* am-InGaZnO4, O atom (bonded to 1 Ga and 3 Zn at 1.94 to 2.02 Å), quenched, defect-free, sample ID 4: HSE06 on r2SCAN geometries (remark: such values missed their lab check; a learned potential made the glass) NQCC C_Q for ¹⁷O 1.28 MHz